Computed values

Task: estimate the r2SCAN+rVV10 result for Pb3AsI3 (P21/m).
Answer: theoretical band gap volume deformation potential 0.63 eV, band gap pressure coefficient -27.0 meV per GPa and theoretical direct-gap volume deformation potential aV 0.60 eV